Simulation summary

- gaseous TaCl3(OiPr)2, name: trichlorodiisopropoxotantalum: ωB97X-D3(BJ) ∠(Cl–Ta–O)_max 122 °, O–Ta–O angle 117 °